Calculated properties

When a two-layer WSSe stack with atomic planes S, W, Se, Se, W, S from bottom to top, under interlayer sliding from AbA BcB into AbA CaC stacking (under a vertical pressure of 4 GPa, sites lettered from the bottom, anions in capitals) is calculated with rev-vdW-DF2 (remark: not checked against measurements; sensitive to the choice of valence shells), the interlayer slip barrier is 37.91 meV per unit cell, the energy barrier per unit area for interlayer sliding is 4.187 meV Å⁻² and the peak shear stress between the layers is 1127 MPa.
We ran DFT (LDA) on α-In2Se3-structured In2S3 bilayer, face to face through the fourfold sides, AcBbA BcCaB → AcBbA CaAbC sliding (at +2% biaxial strain, sites lettered from the bottom, anions in capitals) (remark: not checked against measurements; a layer's own planes slip at some shifts, so it may keep its form only by symmetry; a change to the β form may be easier than sliding) and found that its interlayer slip barrier is 25.14 meV per unit cell and its energy barrier per unit area for interlayer sliding is 1.907 meV Å⁻².